Simulation summary

* Ge, Hf_{Ge}: HSE06 minimum Hf–Ge interatomic distance in charge state 0 2.63 Å, Δr(Hf) from the lattice site, q = 0 2.07 Å
* zinc-blende GeSi (F-43m), Hf on Si's site: r2SCAN minimum Hf–Ge interatomic distance in charge state +1 2.59 Å, Δr(Hf) from the lattice site, q = +1 1.99 Å, minimum Hf–Ge interatomic distance in charge state 0 2.52 Å, Δr(Hf) from the lattice site, q = 0 0.92 Å